[HSE06-D3//r²SCAN+rVV10] RuCp2 adsorbed on Ge(111), with one H on each top Ge atom, adsorbed without dissociation, 0.80/nm² (remark: not checked against measurements): energy of adsorption, negative when adsorption is favorable = -0.56 eV